Simulation summary

At the MS1 level, PtNi2Cu2Al5 in P4mm shows a DOS near E_F (about ±0.2 eV) of 0.306 states/eV per atom.

According to DFT (LDA), magnesium lanthanum silver silicide (MgLaAgSi2) in I-4m2 has a DOS near E_F (about ±0.2 eV) of 0.452 states/eV per atom.

At the DFT-r2SCAN level, lutetium hafnium nitride (Lu3HfN4) in Cmmm (with the lattice vectors of Y3HfN4) shows a DOS near E_F (about ±0.2 eV) of 0.134 states/eV per atom.

At the DFT-PBEsol level, BaSrIn2 intermetallic in R3m shows a DOS near E_F (about ±0.2 eV) of 0.413 states/eV per atom, a ⟨v_F⟩ of 2.577 10⁵ m/s, a Voigt–Reuss–Hill shear modulus of 12.47 GPa, a Young's modulus (Voigt–Reuss–Hill average) of 30.79 GPa, an elastic modulus C11 of 42.13 GPa and an elastic modulus C12 of 18.46 GPa.

At the WC level, Ge3Sn5 in Fmm2 shows a DOS near E_F (about ±0.2 eV) of 0.085 states/eV per atom.

At the DFT-PBEsol level, barium strontium germanide (BaSrGe4) in P2/m shows a DOS near E_F (about ±0.2 eV) of 0.131 states/eV per atom.

At the DFT-PBEsol level, ScAuIn5 intermetallic in P4/mmm shows a DOS near E_F (about ±0.2 eV) of 0.426 states/eV per atom.

At the DFT-HSE06 level, CuCo intermetallic in Pmma shows a DOS near E_F (about ±0.2 eV) of 0.228 states/eV per atom, a degree of spin polarisation around E_F of -2.39 % and a largest local magnetic moment (spin contribution) of 2.282 μ_B.